At the a search for surface states (r2SCAN) level, beta-Ga2Se3 shows a theoretical band gap narrowing due to unoccupied surface states of 0.00 eV, a theoretical intrusion of filled surface bands into the bulk gap of 0.00 eV and a theoretical part of the energy gap E_g taken up by surface states of 0.00 eV.